Calculated properties

Na2BaBiH (P4/mmm), element: Ba | PET-MAD, harmonic (on a structure that the potential relaxed and DFT didn't) | minimum optical mode frequency at Γ from a machine-learning force field (MLFF, imaginary modes negative): 40 cm^-1 | ML-potential frequency of the top Gamma-point phonon excluding the LO shift: 844 cm^-1 | lowest cell-doubling zone-boundary phonon frequency (MLIP, imaginary modes shown as negative): -55 cm^-1 | wavenumber of the largest imaginary mode from a machine-learned force field (written as negative, 0 if absent): -55 cm^-1 | MLIP maximum phonon frequency: 991 cm^-1
CsInSnTe4 (P2, #3), element: In | PET-OMAD, harmonic (on a structure that the potential relaxed and DFT didn't) | minimum optical mode frequency at Γ from a machine-learning force field (MLFF, imaginary modes negative): 35 cm^-1 | ML-potential frequency of the top Gamma-point phonon excluding the LO shift: 209 cm^-1 | lowest cell-doubling zone-boundary phonon frequency (MLIP, imaginary modes shown as negative): 17 cm^-1 | wavenumber of the largest imaginary mode from a machine-learned force field (written as negative, 0 if absent): 0 cm^-1 | MLIP maximum phonon frequency: 213 cm^-1 | mean phonon frequency ⟨ω⟩ (MLIP): 92 cm^-1
RbLa2CuTeS3 (Cmcm, #63), element: Cu | a learned potential, harmonic, on a structure that the potential relaxed and DFT didn't | minimum optical mode frequency at Γ from a machine-learning force field (MLFF, imaginary modes negative): 37 cm^-1 | ML-potential frequency of the top Gamma-point phonon excluding the LO shift: 333 cm^-1 | lowest cell-doubling zone-boundary phonon frequency (MLIP, imaginary modes shown as negative): 23 cm^-1 | wavenumber of the largest imaginary mode from a machine-learned force field (written as negative, 0 if absent): 0 cm^-1 | MLIP maximum phonon frequency: 341 cm^-1 | mean phonon frequency ⟨ω⟩ (MLIP): 144 cm^-1
BaMg2Tl2 (I4/mmm, #139), element: Ba | PET-MAD, harmonic, on a structure that the potential relaxed and DFT didn't | minimum optical mode frequency at Γ from a machine-learning force field (MLFF, imaginary modes negative): 19 cm^-1 | ML-potential frequency of the top Gamma-point phonon excluding the LO shift: 221 cm^-1 | lowest cell-doubling zone-boundary phonon frequency (MLIP, imaginary modes shown as negative): -8 cm^-1 | wavenumber of the largest imaginary mode from a machine-learned force field (written as negative, 0 if absent): -8 cm^-1 | MLIP maximum phonon frequency: 237 cm^-1